Calculated properties

r2SCAN predicts that I substituting for Se (site 2 of 2) in Ag2CdSnSSe3 [Cm] (1 in 12) has a substitution energy E_sub of 0.6 eV.
PET-OMat-S (machine-learned potential) gives Pd substituting for Rh (site 2 of 5) in MoFeRh14 [P4/mmm] (1 in 28) a substitution energy E_sub of -0.1 eV.